DFT results

InTi5 (space group Cmmm, orthorhombic)
functional: GGA-PBEsol
remark: without LO-TO splitting
top zone-centre optical mode: 258 1/cm

Zn2Ag2Ba (space group I4/mmm, tetragonal)
functional: WC
remark: without LO-TO splitting
top zone-centre optical mode: 183 1/cm

MgInBi (space group F-43m)
functional: PET-OMAD-S (machine-learned potential)
remark: without LO-TO splitting
top zone-centre optical mode: 193 1/cm

Al2Y6N (space group Fm-3m, cubic)
functional: GGA-PBEsol
remark: without LO-TO splitting
top zone-centre optical mode: 423 1/cm

CoZrMg (space group Cmcm, orthorhombic)
functional: GGA-PBEsol
remark: without LO-TO splitting
top zone-centre optical mode: 279 1/cm

Mn3Fe4 (space group I4/mmm)
functional: GGA-PBEsol
remark: without LO-TO splitting
top zone-centre optical mode: 305 1/cm

NaCaClBr2 (space group Cmcm)
functional: GGA-PBEsol
remark: without LO-TO splitting
top zone-centre optical mode: 235 1/cm

Sn2CaS3 (space group I4/mmm, tetragonal)
functional: optB88-vdW
remark: without LO-TO splitting
top zone-centre optical mode: 219 1/cm

Tl2O2ClBr (space group Pmm2)
functional: SevenNet-0+D3(BJ) (machine-learned potential)
remark: without LO-TO splitting
top zone-centre optical mode: 463 1/cm

ZnCu2Y (space group Pnma, orthorhombic)
functional: GGA-PBEsol
remark: without LO-TO splitting
top zone-centre optical mode: 219 1/cm

Pt2MgSi2 (space group C2/m, monoclinic)
functional: MACE-MPA-0 (machine-learned potential)
remark: without LO-TO splitting
top zone-centre optical mode: 391 1/cm

Zn4Mg5 (space group I4/mmm, tetragonal)
functional: PET-MAD-S 1.6 (machine-learned potential)
remark: without LO-TO splitting
top zone-centre optical mode: 292 1/cm

CaZnPtGe2 (space group I-4m2)
functional: GGA-PBEsol
remark: without LO-TO splitting
top zone-centre optical mode: 253 1/cm

Ga4In2As3Sb3 (space group P31m, trigonal)
functional: GGA-PBEsol
remark: without LO-TO splitting
top zone-centre optical mode: 242 1/cm

Mn2WSi (space group Fm-3m, cubic)
functional: PET-OMat-S (machine-learned potential)
remark: without LO-TO splitting
top zone-centre optical mode: 331 1/cm

NiTaTi2 (space group P4/mmm, tetragonal)
functional: GGA-PBEsol
remark: doubtful: it relaxed to a cell whose proportions differ from the given one's by over 8%; without LO-TO splitting
top zone-centre optical mode: 264 1/cm